{"formula": "HfO₂", "sg": "#29", "case": "Mg at an interstitial site (Mgᵢ)", "xc": "DD-RSH-CAM", "remark": "further charges may be stable", "transition level above valence band (+2/+1) [eV]": 5.81, "transition level below conduction band (+2/+1) [eV]": 1.37}